When the complex formed by a Hf atom occupying an In lattice site and a C atom occupying an O lattice site (Hf(In)–C(O)) in bixbyite indium(III) oxide is calculated with hybrid DFT (HSE06) (remark: shallow levels aren't counted), the lowest stable charge is 0 e.
We ran DD-RSH-CAM on a Mo atom occupying a vanadium lattice site (Mo(V)) in sulvanite (Cu3VS4) (remark: further charges may be stable) and found that its transition level above valence band (+1/0) is 1.21 eV, its transition level below conduction band (+1/0) is 1.46 eV, its transition level above valence band (0/-2) is 2.20 eV and its transition level below conduction band (0/-2) is 0.46 eV.
When N migration by the interstitial mechanism in HfO2 (polar orthorhombic, charge -3) is calculated with RPA+ on HSE06's orbitals (remark: r2SCAN's barrier changed by -0.35 eV from the smaller supercell to the larger, so it may not be converged in the cell's size; r2SCAN's value in the smaller cell, where this and the later corrections are taken, differs from the larger cell's by 0.34 eV; this method missed its lab check), the migration barrier (along [0 0 1]) is 1.31 eV.
We ran DFT (r2SCAN) on the (001) face of triclinic NdCuW2O8 in P-1 (top layer half a plane of Cu, then O) and found that its outer atoms move out from slab middle (Cu) is -0.54 Å.
We ran DFT (r2SCAN) on the (110) face of tetragonal Mo3Si4 in I4/mmm (top layer Mo3Si4, then Mo3Si4) and found that its surface energy is 2.2 J/m2.
When the (10-10) face of hexagonal Zr6CoAl2 in P-62m (top layer Zr, then Al) is calculated with DFT (r2SCAN), the surface energy is 1.8 J/m2.
When the (201) surface of Mg4ZnO5 in C2/m (ending in half a plane of Zn over O, from the bulk band edges) is calculated with DFT (r2SCAN), the electron affinity is 0.9 eV.
We ran hybrid DFT (HSE06) on the (001) face of monoclinic manganese(III) hydrogen pyrophosphate in P21/c (top layer Mn, then HO4, from the bulk band edges) and found that its ionization energy is 9.2 eV.
When trigonal Mn2Ga2S5 in P-3m1 is calculated with r2SCAN+rVV10, the layer thickness between outermost nuclei is 12.05 Å, the layer strain when freed is 0.0 %, the layer spacing in the crystal is 15.22 Å and the shortest contact between layers is 3.81 Å.
We ran DD-RSH-CAM on a Li atom occupying a Mg lattice site (Li(Mg)) in monoclinic ordered Mg0.5Cd0.5O in Cm (site 2a at 0 0 0) and found that its transition level above valence band (+1/0) is 1.56 eV, its transition level below conduction band (+1/0) is 2.19 eV, its transition level above valence band (0/-1) is 1.70 eV and its transition level below conduction band (0/-1) is 2.04 eV.
When the (0001) face of trigonal Mg2Pd3Sn in P-3m1 (top layer half a plane of Pd, then Sn) is calculated with DFT (r2SCAN), the work function is 4.5 eV.
We ran hybrid DFT (HSE06) on a F atom occupying an O lattice site (F(O)) in brownmillerite Sr2In2O5 in Ima2 (site 8c at 0.02 0.74 0.24) and found that its transition level above valence band (+1/0) is 2.28 eV and its transition level below conduction band (+1/0) is 0.03 eV.